## unsupported 6-cation-layer (001) slab cleaved from ferroelectric o-HfO$_2$ (Pca21), [001] polar axis, two-sided H$_2$O adsorption, 1 per side per 26 Å² cell, sides defined by the as-cut polarization
PBEsol on r2SCAN+rVV10 geometries results
remark: not checked against measurements; the film left that phase as it relaxed, and what it became depends on the search; sensitive to the arrangement of H
ΔE$_{vac}$ (P+ surface minus P− surface): -0.45 eV